At the r²SCAN level, CaHf2Rh3 (P4/mmm) (remark: metallic, and in good metals electrons carry most of the heat) shows a bulk over shear modulus of 2.39, a longitudinal sound speed of 4.21 km/s, a transverse sound speed of 2.18 km/s, a mean sound speed of 2.44 km/s, a Debye temperature of 275 K and a minimum lattice thermal conductivity of 0.68 W/(m K).